Calculated properties

compound & space group & system & functional & remark & result \\
\hline
CsCl-type YbCd & - & lead incorporated on the cadmium sublattice, 1 in every 16 substituted & GGA-PBEsol & - & electronic DOS in a window of about ±0.4 eV centered on the Fermi energy 5.466 states/eV per atom \\
Rh2NiZn3 & No. 164 & gallium incorporated on the zinc sublattice (next to 1 Ni, 7 Rh and 6 Zn), 1 in every 18 substituted & HSE & - & energy of substitution -1.22 eV \\
Ni2SiO4 spinel & - & carbon incorporated on the oxygen sublattice, dopant: C, 12.5% & LDA+U & - & total spin moment per cell 6 μ_B; highest spin magnetic moment among all atomic sites 1.764 μ_B \\
Nb6Mo5Mn & No. 71 & neutral vacant molybdenum site (site 3 of 3), 24-atom host supercell, chemical potentials taken from the elemental phases & SevenNet-l3i5 (machine-learned potential) & - & E_f 2.50 eV \\
Ni9InSb2 & No. 123 & - & r²SCAN & - & a-axis length 3.691 Å; c-axis lattice parameter 11.06 Å \\
NiCu5 & No. 164 & (11-20) facet, 5.0-Å-thick slab & MACE-MPA-0 (machine-learned potential) & - & surface formation energy 1.67 J/m² \\
TiPd2Sn & No. 139 & (100) facet, 4.3-Å-thick slab & rev-vdW-DF2 & doubtful: it includes the strain energy of another functional's geometry & surface formation energy 1.41 J/m² \\
Mn2PtNi3 & No. 10 & - & GGA-PBEsol & doubtful: it relaxed to a cell whose proportions differ from the given one's by over 8% & electronic DOS in a window of about ±0.4 eV centered on the Fermi energy 1.004 states/eV per atom; spin polarization P close to the Fermi level 32.72 %; highest spin magnetic moment among all atomic sites 3.270 μ_B \\